We ran DFT-PBEsol on Pb₃SrO₄ (No. 221) and found that its longitudinal speed of sound in a polycrystal is 4.107 km/s, its transverse speed of sound in a polycrystal is 2.165 km/s and its elastic Debye temperature is 279.1 K.